We ran hybrid DFT (HSE06) on trigonal BaMg2Bi2 in P-3m1 and found that its computed smallest direct gap is 1.06 eV.

We ran DFT (r2SCAN) on hexagonal La2Y3Si3C in P63/mcm and found that its V/N is 24.1 Å^3/atom.

We ran hybrid DFT (HSE06) on SnSO4 in Cmcm and found that its computed band gap is 3.91 eV.

When W3ReGa in P4/nmm is calculated with DFT (r2SCAN), the V/N is 15.3 Å^3/atom.

When AgBi5Ta4O18 in Pmc21 is calculated with hybrid DFT (HSE06), the V/N is 13.9 Å^3/atom.

When triclinic Sc4Sn3O12 in P-1 is calculated with DFT (r2SCAN), the rigidity modulus is 84 GPa and the Young's modulus (Y) is 219 GPa.

We ran DD-RSH-CAM with spin-orbit coupling on tetragonal Sc2BrF5 in P4/mmm and found that its computed band gap is 7.84 eV.

We ran DFT (r2SCAN) on tetragonal Y2Ru2In in P4/mbm and found that its total magnetic moment per atom is 0.00 μ_B/atom.

We ran PBE0 on tetragonal NaBa31O31Br in I4mm and found that its V/N is 21.4 Å^3/atom.

When triclinic CuFe2Mo3O12 in P-1 is calculated with r2SCAN+U, the ΔHf is -1.73 eV per atom.

We ran hybrid DFT (HSE06) on monoclinic Rb2Cr4O7 in P21/m and found that its computed band gap is 3.98 eV.

When MgIn4Te4 in R-3m is calculated with r2SCAN+rVV10, the B0 is 25 GPa.

We ran DFT (r2SCAN) on cubic SnV2O7 in Pa-3 and found that its total magnetic moment per atom is 0.00 μ_B/atom.

When monoclinic GdMg11TiSi11O36 in Pm is calculated with DFT (r2SCAN), the rigidity modulus is 111 GPa and the Young's modulus (Y) is 284 GPa.

We ran DFT (r2SCAN) on tetragonal Ta4Pt5Sn4Ge in I-4 and found that its total magnetic moment per atom is 0.00 μ_B/atom.

We ran DFT (r2SCAN) on orthorhombic Ti4WGe5Sb5 in Fmmm and found that its B0 is 97 GPa.

When rhombohedral PdZr8As3Te9 in R-3m is calculated with DFT (r2SCAN), the ΔHf is -1.08 eV per atom.

We ran revTPSS on interstitial H in Ta7B2C6 in P-3m1 and found that its ΔM_tot of the cell on adding one H atom is 0.00 μB.

We ran DFT (r2SCAN) on CsTa8Si8N20 in P-6m2 and found that its V/N is 12.8 Å^3/atom.

When triclinic LaMgBePN4 in P1 (gap: HSE06, wavelength: 589, thickness: 500) is calculated with r2SCAN with independent particles and HSE06's gap, at long wavelengths, the independent-particle refractive index in the long-wavelength limit is 2.24 and the long-wavelength birefringence in the independent-particle approximation is 0.068.

We ran DFT (r2SCAN) on tetragonal FePt2Cd in P4/mmm and found that its V/N is 15.5 Å^3/atom.

We ran r2SCAN+rVV10 on monoclinic Pt2BP7F24(110) in Pm and found that its surface energy per unit area is 0.09 J m-2.

When orthorhombic ZnThN2 in Pnma is calculated with DFT (r2SCAN), the ΔHf is -1.13 eV per atom.

We ran r2SCAN+rVV10 on monoclinic InMoAs22Te12Se24 in Pm and found that its V/N is 26.1 Å^3/atom.